Task: estimate the WC result for N substituting for O (next to 1 Ga and 3 Mg) in AlGaMgO4 (R3m) (25% N).
Answer: net spin moment of the cell 1 μB and largest spin moment on one atom 0.733 μB

Q: What does r²SCAN give for a substitutional W impurity at the Mo site in spinel disodium molybdate (on 1 of 4 sublattice sites)?
A: The lattice constant a is 9.073 Å, the mean distance from the doped site to its 4 nearest neighbours is 1.784 Å and the change in volume per atom is 0.182 %.

Q: What does PBE+D3(BJ) give for a neutral missing Se atom (next to 3 Mo) in tantalum molybdenum selenide (TaMoSe4) (No. 187) (24-atom simulation cell, -0.75% equibiaxial strain parallel to (0001))?
A: The mean outward shift of the defect site's first shell of neighbours is -0.035 Å and the largest shift of a host atom is 0.041 Å.

Task: estimate the GGA-PBEsol result for the (11-20) surface of HfOTe (No. 156) (film thickness 3.5 Å).
Answer: calculated band gap 2.09 eV

Q: What does MACE-MPA-0 (machine-learned potential) give for Fe6Ni2AsP3 (No. 6)?
A: The formation energy is -0.37 eV per atom.

Q: What does SevenNet-l3i5 (machine-learned potential) give for lead aluminum gallium oxide (Pb2Al3GaO8) (No. 1)?
A: The formation energy is -2.29 eV per atom.

Q: What does DFT-LDA give for the (010) surface of ordered Sc0.6Al0.4N (No. 71) (film thickness 6.6 Å) (remark: doubtful: it includes the strain energy of another functional's geometry)?
A: The surface energy is 1.44 J/m².

Q: What does GGA-PBEsol give for the (110) surface of Cr-Fe-Ni-Cu compound CrFeNiCu (No. 99) (film thickness 6.9 Å)?
A: The work function is 4.62 eV.

Task: estimate the rev-vdW-DF2 result for an atomically thin sheet of SnCdSSe (No. 160) (N = 3 layers) (remark: doubtful).
Answer: ionization potential 5.15 eV

Task: estimate the revPBE result for LaAuAl3 (I4mm).
Answer: density of states within about 0.4 eV of the Fermi level 0.291 states/eV per atom

Task: estimate the GGA-PBEsol result for the (100) surface of ordered Ba0.8Sr0.2 (No. 87) (film thickness 16.2 Å).
Answer: mean distance to the nearest neighbour 4.143 Å, distance between the film's outermost nuclei 15.00 Å and shortest distance between two atoms 4.087 Å

Q: What does PBEsol+D3(BJ) give for a substitutional Se impurity at the Sb site (next to 2 Al and 2 Ga) in Ga3AlP2Sb2 (No. 8) (on 1 of 8 sublattice sites) (remark: doubtful: it includes the strain energy of another functional's geometry)?
A: The substitution energy is -0.74 eV.

Q: What does PBE+D3(BJ) give for an atomically thin sheet of Si2CO2 (No. 119) (N = 2 layers)?
A: The ionization potential is 7.12 eV.

Q: What does r2SCAN+D3(BJ) give for a substitutional Te impurity at the Cl site in alpha-beryllium dichloride (No. 72) (25% Te doping)?
A: The net spin moment of the cell is 1 μB and the largest spin moment on one atom is 0.494 μB.

Q: What does r²SCAN give for the (0001) surface of hexagonal zinc metatitanate (film thickness 4.6 Å)?
A: The ionization potential is 6.17 eV.

Task: estimate the SCAN result for a substitutional Sc impurity at the Al site (site 1 of 5) in GaAl5N3P3 (No. 8) (on 1 of 15 sublattice sites) (remark: doubtful: it includes the strain energy of another functional's geometry).
Answer: substitution energy -1.12 eV